The point defect P_Te in ordered Cd0.75Hg0.25Se0.5Te0.5 in Amm2 (sublattice concentration 1/8) was studied in PET-OMat-S (machine-learned potential), where its ΔE_sub equals 1.09 eV.
Within SevenNet-l3i5 (machine-learned potential), the point defect Br_F (next to 2 Cu) in copper mercury fluoride CuHgF5 in P-1 (sublattice concentration 1/20) is found to have a ΔE_sub of 1.73 eV.
The point defect Ni_Mn in Mn-Co compound Mn3Co in P6_3/mmc (sublattice concentration 1/18) was studied in DFT-PBEsol, where its ΔE_sub equals 0.21 eV.
Within hybrid DFT (HSE06), As substituting for Ga in Ga2S2Te in I41md (1 in 12) is found to have a ΔE_sub of 2.69 eV.
Within SCAN+rVV10, Zn substituting for Ge (site 2 of 3) in Y2AgNi3Ge4 in C222 (1 in 12) (remark: doubtful: it includes the strain energy of another functional's geometry) is found to have a ΔE_sub of 0.54 eV.
Co substituting for Pt in PtNi3CuAl3 in P4mm (1 in 4) was studied in TM (remark: doubtful: it includes the strain energy of another functional's geometry), where its ΔE_sub equals 1.05 eV.
Within hybrid DFT (HSE06), the point defect As_Ge (site 8 of 9) in ordered Ge0.5625Si0.4375 in Cm (sublattice concentration 1/18) (remark: doubtful: it includes the strain energy of another functional's geometry) is found to have a ΔE_sub of 0.70 eV.
Within vdW-DF2, the point defect Zr_Bi in trirutile-type MgBi2O6 (sublattice concentration 1/8) (remark: doubtful: it includes the strain energy of another functional's geometry) is found to have a ΔE_sub of -8.10 eV.